Simulation summary

gas-phase dissociative ionization e⁻ + TiCp(OH) → Ti(OH) + Cp⁺ + 2 e⁻ / r2SCAN-D4//ωB97X-D3(BJ) (remark: not checked against measurements; a ground state's spin is unsure) / 0 K thermochemical threshold energy: 12.59 eV
decomposition step of surface-bound cyclic C(CH₂CH₃)CH₂CH₂CHCHCH to cyclic C(CH₂CH₃)CH₂CHCHCHCH plus adsorbed H on Ru(0001) / rev-vdW-DF2 (remark: this method missed its lab check) / E_a from the adsorbed reactant: 0.02 eV / E_TS − E(gas-phase reactant): -2.50 eV
zinc blende Al₀.₈₃Sc₀.₁₇N with compensating cation and N vacancies on 4.17% and 4.17% of their respective sites, stress-free, one quasi-random Al38Sc8N46 cell / DFT-LDA (remark: not checked against measurements) / E − E_wz: 72.4 meV per formula unit
amorphous In-Ga-Zn oxide (In:Ga:Zn = 10:1:1), O atom (neighbours Zn at 1.99 Å (which has 5 O), In at 2.00 Å (5 O), In at 2.05 Å (5 O)), defect-free, quenched sample 2, 1 eV broadening, energy scale calibrated to ZnO's measured peak / LAK with a full core hole on r2SCAN geometries (remark: such values missed their lab check; a learned potential made the glass) / onset energy of the oxygen K-edge NEXAFS spectrum at the 0.25 Mb level: 530.95 eV / normalized first moment of the O K-edge XAS spectrum over 528–548 eV: 538.63 eV / position of the 1st of 5 absorption peaks at the O K edge: 532.5 eV / E_peak (O K-edge XAS, 2nd of 5 peaks): 534.4 eV / O K-edge photoabsorption peak location (no. 3 of 5): 536.2 eV / E_peak (O K-edge XAS, peak 4 of 5): 537.9 eV